Computed values

RPBE on r2SCAN geometries run on Si(110), with one H on each top Si atom, then modified (added HF: 3.2 per nm²), recoil ejection of H from the surface, kick along the outward normal to the H atom, which has 1 H-Si bond to the surface and lies 0.03 Å below the highest atom, 1.25 nm² cell at 0 K (remark: the same calculation in r2SCAN missed its lab check on differences between elements' cohesive energies) finished: rigid dissociation energy for loss of neutral H (no atoms relaxed) = 3.71 eV
PBEsol on r2SCAN geometries run on initially bare Cu(110), then modified (added Br: 8.4 per nm²), recoil ejection of Br from the surface, kick along the outward normal to the Br atom, which has 5 Br-Cu bonds to the surface and lies 0.16 Å below the highest atom, 0.72 nm² cell at 0 K (remark: the same calculation in r2SCAN missed its lab check on differences between elements' cohesive energies) finished: rigid dissociation energy for loss of neutral Br (no atoms relaxed) = 3.07 eV
RPBE on r2SCAN geometries run on clean Al(111) + 3.6 F/nm², recoil ejection of F from the surface, topmost F, bonded to 1 surface Al atom, initial velocity along the outward normal, 0.83 nm² supercell, T = 0 K (remark: the same calculation in r2SCAN missed its lab check on differences between elements' cohesive energies) finished: rigid dissociation energy for loss of neutral F (no atoms relaxed) = 6.25 eV
r2SCAN run on reconstructed bare m-HfO₂ (001), with O swapped for 2 Cl at 2.8 nm⁻², recoil ejection of Hf from the surface, kick along the outward normal to Hf, 4 Hf-O and 2 Hf-Cl bonds to the surface, 3.39 Å below the highest atom, 1.06 nm² cell at 0 K (remark: not checked against measurements) finished: rigid dissociation energy for loss of neutral Hf (no atoms relaxed) = 23.82 eV